First-principles data

## VNbO5 in C2/m, monoclinic
DFT (r2SCAN) results
mean distance from V to its 6 nearest neighbours: 2.051 Å

## Hf2VC3 in Immm, orthorhombic
DFT (PBEsol) results
mean distance from V to its 6 nearest neighbours: 2.194 Å

## Hf2ZrVTiN5 in Imm2
DFT (PBEsol) results
mean distance from V to its 6 nearest neighbours: 2.157 Å

## VNbC2 in C2/m, monoclinic
DFT (PBEsol) results
mean distance from V to its 6 nearest neighbours: 2.112 Å